Computed values

a-In–Ga–Zn–O with cation ratio In:Ga:Zn = 2:1:1, O atom (bonded to 2 In, 1 Ga and 1 Zn; 2.38 Å from the defect) at an O vacancy holding one H (charge -1; as H on metal; the missing O was bonded to 1 In, 2 Ga and 1 Zn; nearest metals Ga at 1.6 Å, Ga at 1.6 Å, Zn at 2.1 Å, In at 2.1 Å and In at 3.7 Å) by HSE06 on r²SCAN geometries (remark: such values missed their lab check; a learned potential made the glass; it may ionize in a larger cell; metals trap two of the electrons, and in HSE06 such forms are almost never as stable as charge +1) -> ¹⁷O quadrupole coupling C_Q (eQV_zz/h) -1.18 MHz
amorphous InGaO_x (In/Ga = 1/1), O atom (bonded to 1 In and 2 Ga; 2.52 Å from the defect) at an O vacancy holding one H (charge +1; as H on metal; the missing O was bonded to 1 In and 2 Ga; nearest metals Ga at 1.6 Å, In at 2.2 Å, Ga at 2.8 Å, In at 3.4 Å and Ga at 3.6 Å) by r²SCAN (remark: such values missed their lab check; a learned potential made the glass; includes a lasting rearrangement of the glass) -> ¹⁷O quadrupole coupling C_Q (eQV_zz/h) 6.26 MHz, ηQ 0.24
a-In–Ga–Zn–O with cation ratio In:Ga:Zn = 5:1:6, O atom (bonded to 1 Ga and 2 Zn; 3.37 Å from the defect) at an O vacancy (charge +2; the missing O was bonded to 1 In and 3 Zn; nearest metals Zn at 2.2 Å, In at 2.3 Å, Zn at 2.3 Å, Zn at 2.9 Å and Zn at 3.7 Å) by LAK on r²SCAN geometries (remark: such values missed their lab check; a learned potential made the glass; includes a lasting rearrangement of the glass) -> ¹⁷O quadrupole coupling C_Q (eQV_zz/h) 4.76 MHz
a-In–Ga–Zn–O with cation ratio In:Ga:Zn = 1:4:1, O atom (bonded to 1 Ga and 2 Zn at 1.84 to 1.91 Å), defect-free, quenched sample 8 by LAK on r²SCAN geometries (remark: such values missed their lab check; a learned potential made the glass) -> ¹⁷O quadrupole coupling C_Q (eQV_zz/h) 4.25 MHz
a-In–Ga–Zn–O with cation ratio In:Ga:Zn = 1:1:2, O atom (bonded to 1 Ga and 3 Zn; 3.00 Å from the defect) at an O vacancy holding one H (charge -1; as H on metal; the missing O was bonded to 1 In, 1 Ga and 2 Zn; nearest metals In at 2.0 Å, Zn at 2.0 Å, Zn at 2.1 Å, Ga at 2.2 Å and Zn at 3.4 Å) by LAK on r²SCAN geometries (remark: such values missed their lab check; a learned potential made the glass; metals trap two of the electrons, and in HSE06 such forms are almost never as stable as charge +1) -> ¹⁷O quadrupole coupling C_Q (eQV_zz/h) 3.27 MHz
a-In–Ga–Zn–O with cation ratio In:Ga:Zn = 3:2:1, O atom (bonded to 1 In, 1 Ga and 2 Zn; 2.76 Å from the defect) at an O vacancy with one H 2.9 Å away (charge -1; as H on metal; the missing O was bonded to 1 In, 1 Ga and 2 Zn; the metals nearest to the vacant site are Ga at 1.7 Å, In at 1.9 Å, Zn at 2.2 Å, Zn at 2.3 Å and In at 3.6 Å) by r²SCAN (remark: such values missed their lab check; a learned potential made the glass; it may ionize in a larger cell; metals trap two of the electrons, and in HSE06 such forms are almost never as stable as charge +1) -> ¹⁷O quadrupole coupling C_Q (eQV_zz/h) -4.30 MHz, ηQ 0.14
amorphous InGaO_x (In/Ga = 1/5), O atom (bonded to 3 Ga; 3.84 Å from the defect) at an O vacancy (charge +2; the missing O was bonded to 1 In and 2 Ga; nearest metals Ga at 2.4 Å, Ga at 2.6 Å, In at 2.6 Å, In at 3.0 Å and Ga at 3.1 Å) by HSE06 on r²SCAN geometries (remark: such values missed their lab check; a learned potential made the glass; includes a lasting rearrangement of the glass) -> ¹⁷O quadrupole coupling C_Q (eQV_zz/h) 4.19 MHz
amorphous InGaO_x (In/Ga = 2/1), O atom (bonded to 3 In and 1 Ga; 3.06 Å from the defect) at interstitial H (charge +1; as a hydroxyl; nearest metals Ga at 2.4 Å, In at 2.6 Å, Ga at 2.9 Å, In at 2.9 Å and In at 3.1 Å) by LAK on r²SCAN geometries (remark: such values missed their lab check; a learned potential made the glass) -> ¹⁷O quadrupole coupling C_Q (eQV_zz/h) 3.00 MHz
amorphous-phase In₂O₃, O atom (bonded to 4 In; 2.73 Å from the defect) at an O vacancy with one H 2.5 Å away (charge -1; as H on metal; the missing O was bonded to 3 In; the metals nearest to the vacant site are In at 1.7 Å, In at 2.0 Å, In at 2.5 Å, In at 3.3 Å and In at 4.0 Å) by LAK on r²SCAN geometries (remark: such values missed their lab check; a learned potential made the glass; it may ionize in a larger cell; metals trap two of the electrons, and in HSE06 such forms are almost never as stable as charge +1) -> ¹⁷O quadrupole coupling C_Q (eQV_zz/h) -2.08 MHz
a-In–Ga–Zn–O with cation ratio In:Ga:Zn = 4:1:1, O atom (bonded to 4 In; to 3 In without the defect; 3.81 Å from the defect) at an O vacancy (charge 0; the missing O was bonded to 4 In; nearest metals In at 2.0 Å, In at 2.1 Å, In at 2.5 Å, In at 2.7 Å and Ga at 3.4 Å) by HSE06 on r²SCAN geometries (remark: such values missed their lab check; a learned potential made the glass) -> ¹⁷O quadrupole coupling C_Q (eQV_zz/h) 3.32 MHz
a-In–Ga–Zn–O with cation ratio In:Ga:Zn = 2:3:1, O atom (bonded to 2 Ga; 3.66 Å from the defect) at interstitial H (charge -1; as H on metal; nearest metals Zn at 1.6 Å, Ga at 1.7 Å, Ga at 3.2 Å, Ga at 3.5 Å and Zn at 3.6 Å) by HSE06 on r²SCAN geometries (remark: such values missed their lab check; a learned potential made the glass; usually not the lowest form at this charge) -> ¹⁷O quadrupole coupling C_Q (eQV_zz/h) 5.12 MHz
amorphous InZnO_x (In/Zn = 2/1), O atom (bonded to 2 In and 1 Zn; 3.12 Å from the defect) at two interstitial H from a split H2 (charge 0; as one H on metal and a hydroxyl; the metals nearest to either H are Zn at 1.7 Å, In at 2.1 Å, In at 2.6 Å, In at 2.8 Å and In at 2.9 Å) by HSE06 on r²SCAN geometries (remark: such values missed their lab check; a learned potential made the glass) -> ¹⁷O quadrupole coupling C_Q (eQV_zz/h) 5.49 MHz
amorphous Ga-Zn oxide (Ga:Zn = 1:1), O atom (bonded to 1 Ga and 2 Zn at 1.86 to 1.92 Å), defect-free, quenched sample 5 by r²SCAN with semicore states (remark: such values missed their lab check; a learned potential made the glass) -> ¹⁷O quadrupole coupling C_Q (eQV_zz/h) 4.74 MHz
amorphous In-Ga-Zn oxide (In:Ga:Zn = 5:1:3), O atom (bonded to 1 In and 2 Ga; 3.46 Å from the defect) at interstitial H (charge -1; as H on metal; nearest metals Zn at 1.7 Å, In at 1.9 Å, In at 2.7 Å, In at 3.3 Å and Ga at 3.3 Å) by HSE06 on r²SCAN geometries (remark: such values missed their lab check; a learned potential made the glass; usually not the lowest form at this charge) -> ¹⁷O quadrupole coupling C_Q (eQV_zz/h) 5.61 MHz
a-In–Ga–Zn–O with cation ratio In:Ga:Zn = 1:3:6, O atom (bonded to 1 In and 2 Ga at 1.86 to 2.09 Å), defect-free, quenched sample 7 by LAK on r²SCAN geometries (remark: such values missed their lab check; a learned potential made the glass) -> ¹⁷O quadrupole coupling C_Q (eQV_zz/h) 5.27 MHz
amorphous-phase Ga₂O₃, O atom (bonded to 3 Ga; 3.34 Å from the defect) at interstitial H (charge -1; as a hydroxyl; nearest metals Ga at 2.4 Å, Ga at 2.6 Å, Ga at 2.6 Å, Ga at 2.7 Å and Ga at 2.8 Å) by LAK on r²SCAN geometries (remark: such values missed their lab check; a learned potential made the glass; metals trap two of the electrons; includes a lasting rearrangement of the glass) -> ¹⁷O quadrupole coupling C_Q (eQV_zz/h) 4.61 MHz
amorphous InZnO_x (In/Zn = 1/2), O atom (bonded to 1 In and 2 Zn; to 2 In and 2 Zn without the defect; 1.89 Å from the defect) at interstitial H (charge +1; as a hydroxyl; nearest metals Zn at 2.4 Å, Zn at 2.5 Å, Zn at 2.6 Å, In at 2.7 Å and Zn at 3.0 Å) by HSE06 on r²SCAN geometries (remark: such values missed their lab check; a learned potential made the glass) -> ¹⁷O quadrupole coupling C_Q (eQV_zz/h) 4.80 MHz
amorphous GaZnO_x (Ga/Zn = 1/5), O atom (bonded to 1 Ga and 2 Zn; 2.58 Å from the defect) at an O vacancy holding one H (charge -1; as H on metal; the missing O was bonded to 1 Ga and 3 Zn; nearest metals Ga at 1.6 Å, Zn at 1.7 Å, Zn at 2.1 Å, Zn at 2.2 Å and Zn at 3.0 Å) by HSE06 on r²SCAN geometries (remark: such values missed their lab check; a learned potential made the glass; it may ionize in a larger cell; metals trap two of the electrons, and in HSE06 such forms are almost never as stable as charge +1) -> ¹⁷O quadrupole coupling C_Q (eQV_zz/h) 5.01 MHz
amorphous In-Ga-Zn oxide (In:Ga:Zn = 2:1:2), O atom (bonded to 1 In, 1 Ga and 2 Zn; 3.71 Å from the defect) at an O vacancy holding one H (charge +1; as H on metal; the missing O was bonded to 2 In and 1 Zn; nearest metals In at 2.0 Å, Zn at 2.1 Å, In at 2.1 Å, Zn at 2.9 Å and Ga at 3.6 Å) by r²SCAN (remark: such values missed their lab check; a learned potential made the glass) -> ¹⁷O quadrupole coupling C_Q (eQV_zz/h) -1.18 MHz, ηQ 0.41
amorphous InGaO_x (In/Ga = 1/2), O atom (bonded to 1 In and 2 Ga; 2.81 Å from the defect) at interstitial H (charge +1; as a hydroxyl; nearest metals Ga at 2.3 Å, In at 2.7 Å, Ga at 3.1 Å, In at 3.3 Å and Ga at 3.3 Å) by HSE06 on r²SCAN geometries (remark: such values missed their lab check; a learned potential made the glass) -> ¹⁷O quadrupole coupling C_Q (eQV_zz/h) 5.91 MHz
amorphous GaZnO_x (Ga/Zn = 2/1), O atom (neighbours Ga at 1.86 Å (which has 4 O), Ga at 1.87 Å (4 O), Ga at 1.92 Å (4 O); 3.98 Å from the defect) at an O vacancy holding one H (charge +1; as H on metal; the missing O was bonded to 2 Ga and 1 Zn; nearest metals Ga at 1.7 Å, Zn at 2.0 Å, Ga at 2.5 Å, Zn at 2.9 Å and Ga at 3.1 Å) by LAK on r²SCAN geometries (remark: such values missed their lab check; a learned potential made the glass; includes a lasting rearrangement of the glass) -> ¹⁷O quadrupole coupling C_Q (eQV_zz/h) 5.25 MHz, ηQ 0.36
amorphous In-Zn oxide (In:Zn = 5:1), O atom (bonded to 4 In; 2.61 Å from the defect) at interstitial H (charge -1; as H on metal; nearest metals In at 1.8 Å, In at 2.2 Å, In at 2.8 Å, In at 3.0 Å and In at 3.3 Å) by HSE06 on r²SCAN geometries (remark: such values missed their lab check; a learned potential made the glass; the structure isn't a minimum in HSE06; usually not the lowest form at this charge) -> ¹⁷O quadrupole coupling C_Q (eQV_zz/h) 3.31 MHz
a-In–Ga–Zn–O with cation ratio In:Ga:Zn = 2:1:3, O atom (bonded to 4 In; 3.85 Å from the defect) at an O vacancy holding one H (charge +1; as H on metal; the missing O was bonded to 3 In and 1 Zn; nearest metals In at 2.0 Å, Zn at 2.3 Å, In at 2.4 Å, In at 2.5 Å and Zn at 2.8 Å) by HSE06 on r²SCAN geometries (remark: such values missed their lab check; a learned potential made the glass) -> ¹⁷O quadrupole coupling C_Q (eQV_zz/h) -2.62 MHz
amorphous In-Zn oxide (In:Zn = 1:3), O atom (neighbours Zn at 1.92 Å (which has 4 O), Zn at 1.94 Å (4 O), In at 2.08 Å (5 O), Zn at 2.08 Å (4 O); 2.96 Å from the defect) at an O vacancy holding one H (charge +1; as H on metal; the missing O was bonded to 1 In and 3 Zn; nearest metals Zn at 1.8 Å, In at 2.1 Å, Zn at 2.5 Å, Zn at 2.6 Å and Zn at 2.9 Å) by LAK on r²SCAN geometries (remark: such values missed their lab check; a learned potential made the glass) -> ¹⁷O quadrupole coupling C_Q (eQV_zz/h) -2.92 MHz, ηQ 0.26
amorphous InZnO_x (In/Zn = 1/1), O atom (bonded to 2 In and 2 Zn; 1.94 Å from the defect) at interstitial H (charge +1; as a hydroxyl; nearest metals Zn at 2.5 Å, Zn at 2.5 Å, Zn at 2.5 Å, In at 2.7 Å and In at 2.8 Å) by r²SCAN (remark: such values missed their lab check; a learned potential made the glass; includes a lasting rearrangement of the glass) -> ¹⁷O quadrupole coupling C_Q (eQV_zz/h) 1.40 MHz, ηQ 0.42
amorphous InGaO_x (In/Ga = 3/1), O atom (neighbours Ga at 1.85 Å (which has 5 O), In at 2.05 Å (5 O), In at 2.12 Å (5 O); 2.39 Å from the defect) at an O vacancy (charge +2; the missing O was bonded to 3 In and 1 Ga; nearest metals In at 2.2 Å, Ga at 2.2 Å, In at 2.3 Å, In at 2.5 Å and In at 3.3 Å) by HSE06 on r²SCAN geometries (remark: such values missed their lab check; a learned potential made the glass; the structure isn't a minimum in HSE06) -> ¹⁷O quadrupole coupling C_Q (eQV_zz/h) 4.59 MHz, ηQ 0.20
amorphous Ga-Zn oxide (Ga:Zn = 5:1), O atom (bonded to 3 Ga; 2.58 Å from the defect) at interstitial H (charge -1; as a hydroxyl; nearest metals Ga at 2.4 Å, Ga at 2.5 Å, Ga at 2.9 Å, Ga at 3.0 Å and Ga at 3.2 Å) by r²SCAN (remark: such values missed their lab check; a learned potential made the glass; metals trap two of the electrons; includes a lasting rearrangement of the glass) -> ¹⁷O quadrupole coupling C_Q (eQV_zz/h) 3.24 MHz, ηQ 0.60
amorphous In-Ga-Zn oxide (In:Ga:Zn = 1:2:1), O atom (bonded to 2 Ga and 2 Zn; 3.58 Å from the defect) at interstitial H (charge +1; as a hydroxyl; nearest metals Ga at 2.4 Å, Ga at 2.4 Å, Zn at 2.6 Å, Zn at 2.7 Å and In at 2.8 Å) by r²SCAN (remark: such values missed their lab check; a learned potential made the glass) -> ¹⁷O quadrupole coupling C_Q (eQV_zz/h) 3.85 MHz, ηQ 0.70
InGaZnO₄ quenched into the amorphous state at 270 K ps⁻¹, O atom (bonded to 1 In, 1 Ga and 2 Zn; 3.09 Å from the defect) at an O vacancy holding one H (charge -1; as H on metal; the missing O was bonded to 1 In, 1 Ga and 2 Zn; nearest metals Ga at 1.7 Å, Zn at 1.9 Å, In at 2.1 Å, Zn at 2.2 Å and Zn at 3.4 Å) by HSE06 on r²SCAN geometries (remark: such values missed their lab check; a learned potential made the glass; metals trap two of the electrons, and in HSE06 such forms are almost never as stable as charge +1) -> ¹⁷O quadrupole coupling C_Q (eQV_zz/h) 4.08 MHz
a-In–Ga–Zn–O with cation ratio In:Ga:Zn = 1:3:2, O atom (bonded to 2 Ga and 1 Zn; 3.92 Å from the defect) at interstitial H (charge -1; as H on metal; nearest metals Zn at 1.7 Å, Zn at 1.7 Å, Ga at 2.6 Å, Ga at 3.0 Å and Zn at 3.6 Å) by r²SCAN (remark: such values missed their lab check; a learned potential made the glass; usually not the lowest form at this charge) -> ¹⁷O quadrupole coupling C_Q (eQV_zz/h) 5.48 MHz, ηQ 0.74
a-In–Ga–Zn–O with cation ratio In:Ga:Zn = 1:1:4, O atom (neighbours Zn at 1.95 Å (which has 4 O), In at 2.12 Å (4 O), In at 2.15 Å (4 O), Zn at 2.26 Å (4 O); 2.56 Å from the defect) at an O vacancy (charge 0; the missing O was bonded to 1 In, 1 Ga and 2 Zn; nearest metals Ga at 1.6 Å, Zn at 1.7 Å, In at 2.1 Å, Zn at 2.6 Å and Ga at 3.3 Å) by HSE06 on r²SCAN geometries (remark: such values missed their lab check; a learned potential made the glass) -> ¹⁷O quadrupole coupling C_Q (eQV_zz/h) -2.99 MHz, ηQ 0.86
amorphous GaZnO_x (Ga/Zn = 1/2), O atom (bonded to 2 Ga and 1 Zn; 3.22 Å from the defect) at an O vacancy (charge 0; the missing O was bonded to 1 Ga and 2 Zn; nearest metals Zn at 1.3 Å, Ga at 1.6 Å, Zn at 2.2 Å, Zn at 3.4 Å and Ga at 3.4 Å) by HSE06 on r²SCAN geometries (remark: such values missed their lab check; a learned potential made the glass) -> ¹⁷O quadrupole coupling C_Q (eQV_zz/h) 5.01 MHz